First-principles data

- Si(100)-(2×1), with one Cl on each dimer atom, one impact of a neutral 75 eV Ar atom, incident along the normal, aimed at a point 0.1 Å from the highest Si atom, on a line that passes 0.75 Å from Cl 1.9 Å above the top and 0.10 Å from Si at the top, slab at 0 K: r2SCAN+rVV10 on r2SCAN geometries (remark: not checked against measurements; not converged with the k-mesh; a longer run might end differently; one trajectory, not a mean) net impact-induced energy change after slab relaxation, counting departed species at rest and taking the unimpacted slab plus free projectile as zero 11.12 eV